DFT results

RbMgP (P4/nmm) | HSE06 | calculated smallest direct gap 2.35 eV | calculated fundamental gap including spin–orbit effects 2.26 eV | density 2.91 g/cm³ | energy above the convex hull of competing phases -103 meV per atom
γ-BiBO (P21/c) | HSE06 | calculated smallest direct gap 4.88 eV
AgCuMgSiTe4 (Pc) | r²SCAN+rVV10 | calculated smallest direct gap 1.11 eV
SrBeF4 (P21/c) | HSE06 | calculated smallest direct gap 10.06 eV
Cs2NaTaTe4 (C2/c) | HSE06 | calculated smallest direct gap 2.23 eV
SmWN3 (Pna21) | HSE06 (remark: 4f levels left out) | calculated smallest direct gap 1.95 eV
K5NbO5 (C2/c) | HSE06 | calculated smallest direct gap 4.19 eV
SrSi4O9 (P21) | HSE06 | calculated smallest direct gap 6.66 eV
GeSi2 (I41/amd) | HSE06 | calculated smallest direct gap 1.03 eV | calculated fundamental gap including spin–orbit effects 0.98 eV
CsCa4Nb5WO20 (P-1) | r2SCAN | calculated smallest direct gap 1.83 eV
BiP9 (P21/c) | HSE06 | calculated smallest direct gap 2.24 eV | calculated fundamental gap including spin–orbit effects 1.99 eV | density 3.06 g/cm³
Sr5EuYAl(BO3)6 (P1) | HSE06 | calculated smallest direct gap 3.24 eV
MgAl2Ge2N4 (P-3m1) | HSE06 | calculated smallest direct gap 2.55 eV | calculated fundamental gap including spin–orbit effects 2.50 eV
indium monofluoride (InF) (Cmcm) | HSE06 | calculated smallest direct gap 1.25 eV | calculated fundamental gap including spin–orbit effects 1.22 eV
Ca3AsN (Pnma) | HSE06 | calculated smallest direct gap 1.68 eV
silver aluminum oxide (AgAlO2) (Pna21) | HSE06 | calculated smallest direct gap 2.60 eV | density 5.39 g/cm³ | energy above the convex hull of competing phases 43 meV per atom